First-principles data

Sr3LaRuZnO8 (space group Amm2) was studied in DFT (r2SCAN), where its atomic volume equals 13.9 A^3/atom. Within hybrid DFT (HSE06), rock-salt MgSe (space group Fm-3m) is found to have an atomic volume of 20.4 A^3/atom.